crystal; symmetry; system; method; remark; result
NbSn2PtS8; #10; -; MS1; -; density of electronic states g(E) within roughly 0.4 eV on either side of the Fermi level 0.269 states/eV per atom
MgCu2SiSSe3; #8; +1.6% biaxial strain in the (001) plane; MS2; -; calculated bandgap energy 1.3 eV
Cd3ZnS3Se; P4/mmm; -; PET-MAD-S 1.6 (machine-learned potential); -; "Voigt–Reuss–Hill shear modulus 37.16 GPa; Young's modulus (Voigt–Reuss–Hill average) 96.71 GPa; elastic stiffness constant C11 127.4 GPa; elastic stiffness constant C12 55.06 GPa; elastic stiffness constant C13 56.98 GPa; elastic stiffness constant C33 137.2 GPa"
TiN2O6F2; #164; -; SevenNet-0+D3(BJ) (machine-learned potential); without LO-TO splitting; top zone-centre optical mode 1121 1/cm
C4H4O2; #4; -; r2SCAN0; -; calculated minimum direct band gap 6.013 eV
CuSiO3; Pmma; -; mBEEF; "not the ground state; doubtful"; CBM effective mass 2.71 m_0
hexagonal ZrRuAs; -; -; r²SCAN; -; heat of formation -1.0 eV/atom
NaCuC2; #123; -; PBEsol; without LO-TO splitting; top zone-centre optical mode 1969 1/cm
Mn3Ge; #223; -; PBEsol; -; "crystallographic density D_x 8.846 g cm⁻³; average nearest-neighbour interatomic distance 2.299 Å; unit-cell parameter a 4.467 Å; ⟨d_NN⟩ (Mn site, 14-fold coordination) 2.596 Å"
BaLuAgS2Te; #63; -; PBEsol; -; CBM effective mass 0.67 m_0
Nb3Ir4Ge4; #71; -; r²SCAN; -; calculated bandgap energy 0.0 eV
Mn2Pd3Ag4Au2; #12; spins ferromagnetic; LDA; -; magnetic moment 0.8 μB/atom
Sb2SSeTe; #12; -; PET-OMat-S+D3(BJ) (machine-learned potential); -; lowest zone-centre optic mode frequency (negative when imaginary) 42.06 1/cm
KAgHgS2; P1; -; HSE03; -; calculated bandgap energy 1.3 eV
TiMo2SiN2; P4mm; on the lattice of CrMo2SiN2; LDA; -; density of electronic states g(E) within roughly 0.2 eV on either side of the Fermi level 0.852 states/eV per atom
RbPbGeO3F; #187; -; HSE06; -; cell volume per atom 20 Å3/atom